crystal & symmetry & functional & remark & hole conductivity effective mass (directional harmonic mean) [m₀] \\
\hline
MgCdZnSe$_{3}$ & Imm2 & HLE17 & - & 0.516 \\
ilmenite NiTiO3 & R-3 & GGA-PBEsol & doubtful & 3.455 \\